Compound; Space group; Theory; Near-Fermi-level density of states (DOS, window half-width ≈ 0.2 eV) [states/eV per atom]; Average electron speed at the Fermi level [10⁵ m/s]
SnNiAuIn; P3m1; r²SCAN; 0.483; 7.925